post-reaction complex of the ligand exchange ReCl₅ + AlH₃ → ReHCl₄ + AlH₂Cl in the gas phase, triplet electronic state | ωB97X-D3(BJ) | Cl-Al MBO (additional reactant–reactant bond): 0.80 | net Hirshfeld charge on the first reactant moiety: -0.23 e | N_α − N_β on the first reactant fragment: 1.99